Calculated properties

formula & case & theory & remark & result \\
\hline
the gas-phase dissociative electron attachment e⁻ + Hf(NMe2)3 → Hf(NMe2)2⁻ + NMe2 & - & ωB97M-V//ωB97X-D3(BJ) & not checked against measurements & reaction threshold energy from thermochemistry at 0 K 3.72 eV \\
a-InGaZnO$_4$ at a low density of 5.53 g/cm³ & O atom (bonded to 1 In, 1 Ga and 1 Zn; 3.95 Å from the defect) at an O vacancy holding one H (charge -1; as H on metal; the missing O was bonded to 3 In and 1 Ga; nearest metals Zn at 1.4 Å, In at 1.8 Å, In at 2.3 Å, Ga at 3.0 Å and Ga at 3.5 Å) & r2SCAN & such values missed their lab check; a learned potential made the glass; metals trap two of the electrons, and in HSE06 such forms are almost never as stable as charge +1; includes a lasting rearrangement of the glass & NQCC C_Q for ¹⁷O 4.69 MHz; quadrupolar asymmetry 0.05 \\
gas-phase ion-pair formation e⁻ + Ni(MeCp)H → NiH⁺ + MeCp⁻ + e⁻ & - & PBE0-D3(BJ)//ωB97X-D3(BJ) & not checked against measurements & reaction threshold energy from thermochemistry at 0 K 9.69 eV \\
polar orthorhombic (Pca21) ZrO2 with Y on 6.25% of the cation sites and Nb on 6.25% of the cation sites & (001) film at -2% biaxial strain, one quasi-random Zr28Y2Nb2O64 cell & r²SCAN+rVV10 & not checked against measurements & unit-cell parameter a 5.170 Å; unit-cell parameter b 4.968 Å; lattice constant c 5.161 Å \\
adsorbed O atom on O-precovered Mo(110), precoverage 11.4 × 10¹⁴ cm⁻² & supercell area of 1.75 nm² & rev-vdW-DF2 & the layer rearranges into a lower form than its reference & net Bader charge of the adsorbate -1.01 e; work function change upon adsorption, ΔΦ 0.09 eV; highest harmonic vibrational frequency of the adsorbate 542 cm-1 \\
adsorption structure of BCl$_3$ on bare, non-hydroxylated m-HfO$_2$(-111) & molecular adsorption, coverage 0.76 nm⁻² & HSE06-D3//r²SCAN+rVV10 & not checked against measurements & adsorption energy, negative when adsorption is favourable -3.12 eV \\
amorphous SiO2 with 4.1 F per nm² & inhibitor layer of aniline (bound by aniline + F* → C6H6N* + HF), 1.45 nm² cell & rev-vdW-DF2//r²SCAN+rVV10 & r2SCAN+rVV10 missed its lab check on layers' densities and losses; one patch of a glass that a learned potential made; the full layer is unfavourable at 200 °C and 100 Pa; the slab has a lower form; this layer may not form & incremental reaction energy per molecule from 2.8 to 3.4 molecules per nm² 0.46 eV; incremental reaction energy per molecule from 3.4 to 4.1 molecules per nm² 1.10 eV \\
(21-34) twin boundary of MoP in its WC-type structure & - & RPBE & not checked against measurements & grain boundary formation energy 1.632 J/m² \\